Calculated properties

[HISS] O3-NaTiS2 (space group R-3m), (11-20) surface, 6.9 Å film (remark: doubtful: it includes the strain energy of another functional's geometry): surface energy = 0.45 J/m²
[DFT-r2SCAN] NiCu (space group Pnma, no. 62), (100) slab, 7.0 Å slab (remark: doubtful): surface energy = 2.10 J/m²
[HISS] ScBiO₃ (space group P2₁/c, no. 14), (001) slab, 7.5 Å slab (remark: doubtful: it includes the strain energy of another functional's geometry): surface energy = 0.42 J/m²
[PET-OMat-S (machine-learned potential)] rocksalt KBr, (001) slab, 13.1 Å slab: surface energy = 0.10 J/m²
[PET-OMat-S (machine-learned potential)] WMnNi2 (space group I4/mmm), (100) surface, 5.3 Å film: surface energy = 2.64 J/m²
[DFT-HSE06] ZrTiMoPd (space group F-43m), (110) surface, 9.1 Å film (remark: doubtful: it includes the strain energy of another functional's geometry): surface energy = 2.15 J/m²
[r²SCAN+rVV10] InGaAl2P4 (space group I-42m), (100) surface, 11.1 Å film: surface energy = 1.38 J/m²
[DFT-r2SCAN] NbNiSi (space group Pnma), (001) surface, 7.0 Å film: surface energy = 2.86 J/m²
[HSE12s] YCoGa (space group P6̄2m, no. 189), (101̄0) slab, 17.9 Å slab (remark: doubtful: it includes the strain energy of another functional's geometry): surface energy = 1.47 J/m²
[DFT-PBEsol] LaCo2SiP (space group I4mm), (100) surface, 3.9 Å film: surface energy = 1.72 J/m²
[PET-MAD-S 1.6 (machine-learned potential)] Ti₅Ru₄Cu (space group P4/m, no. 83), (110) slab, 14.4 Å slab (remark: doubtful: the cells may differ in a second way, such as a distortion that only some of them made, so their differences needn't come from the stated change): surface energy = 2.99 J/m²
[HSE12] Mn₂Bi₃ (space group R3̄c, no. 167), (0001) slab, 8.7 Å slab (remark: doubtful: it includes the strain energy of another functional's geometry): surface energy = 0.70 J/m²
[PET-OMat-S (machine-learned potential)] Pb2SeTe (space group Pmmn), (100) surface, 17.7 Å film: surface energy = 0.26 J/m²
[DFT-HSE06] Cu₂CdSiS₄ (space group I4̄2m, no. 121), (100) slab, 10.8 Å slab: surface energy = 0.81 J/m²
[r²SCAN+SOC] HgZn2O3 (space group Fdd2), (010) surface, 15.3 Å film (remark: doubtful: it includes the strain energy of another functional's geometry): surface energy = 0.66 J/m²
[DFT-r2SCAN] ZrPt₅Zn₄ (space group P4/mmm, no. 123), (110) slab, 4.1 Å slab: surface energy = 1.63 J/m²
[r²SCAN+D3(BJ)] Mg₆Pt₅Ag (space group P2/m, no. 10), (001) slab, 13.7 Å slab: surface energy = 1.66 J/m²
[DFT-r2SCAN] Sc₅CoAg₄ (space group P4/mmm, no. 123), (110) slab, 9.2 Å slab: surface energy = 1.30 J/m²
[DFT-r2SCAN] VMnFeCo (space group F-43m), (110) surface, 6.0 Å film (remark: doubtful): surface energy = 2.47 J/m²
[DFT-HSE06] ordered Rb₀.₈K₀.₂F (space group I4/mmm, no. 139), (100) slab, 5.9 Å slab: surface energy = 0.37 J/m²
[DFT-HSE06] InPd₄Sb₃ (space group Imm2, no. 44), (010) slab, 11.2 Å slab (remark: doubtful: it includes the strain energy of another functional's geometry): surface energy = 1.10 J/m²
[DFT-r2SCAN] Sr2Pb (space group Pnma), (001) surface, 5.0 Å film: surface energy = 0.46 J/m²
[r²SCAN+D3(BJ)-ATM] Y₂Pt (space group Pnma, no. 62), (001) slab, 13.1 Å slab (remark: doubtful: it includes the strain energy of another functional's geometry): surface energy = 1.18 J/m²
[DFT-PBEsol] CaPdCd (space group Pnma, no. 62), (001) slab, 8.4 Å slab: surface energy = 1.02 J/m²